compound & case & method & remark & reactive adsorption energy from the gas (negative if exothermic) [eV] \\
\hline
HF on a-HfO$_2$ with 6.7 F per nm² & coverage 0.84 per nm², reacted: split into F (on Hf) and H (on O), 1 F-H bond opened & rev-vdW-DF2//r²SCAN+rVV10 & not checked against measurements; one small patch, and a learned potential made the glass; the surface is metastable, as it has a lower form; other products may be lower & -1.28 \\
adsorbed SiH$_2$I$_2$ on unpassivated Si(100) with a p(2×2) buckled-dimer reconstruction & coverage 0.85 per nm², reacted: split into SiH2I (on Si) and I (on Si), 1 I-Si bond opened & HSE06-D3//r²SCAN+rVV10 & the same calculation in r2SCAN+rVV10 missed its lab check; other products may be lower & -3.33 \\
SiCl$_2$/a-SiO$_2$ with 4.1 surface OH groups per nm² & coverage 0.69 per nm², reacted: its Si on 1 O and 1 Si, inserted into a surface bond, and in the surface 1 Si-O bond opened & RPBE-D3//r²SCAN+rVV10 & the same calculation in r2SCAN+rVV10 missed its lab check; one small patch, and a learned potential made the glass; the surface is metastable, as it has a lower form; other products may be lower & -1.70 \\